First-principles data

HSEsol run on Cd2GeSe4 in I-4 finished: calculated VBM–CBM gap = 1.87 eV